Q: What does ωB97X-D3(BJ) give for gaseous Ga(OMe)2⁻ (singlet, anion of: dimethoxogallium)?
A: The smallest gallium–oxygen internuclear separation (central atom to ligand) is 1.899 Å, the max. central atom-ligand distance d(Ga-O) is 1.931 Å and the O-Ga-O bond angle is 97 °.

Q: What does DFT (r2SCAN) give for Ga₂O₃ (space group #12) (monoclinic β-Ga₂O₃ type, a > c > b, β = 104°, under uniaxial compressive stress along [100])?
A: The minimum Ga–O distance at maximum stress among atoms that are neighbors in the unstrained crystal is 1.84 Å and the maximum Ga–O bond length at peak stress (bonds as defined in the unstrained crystal) is 2.05 Å.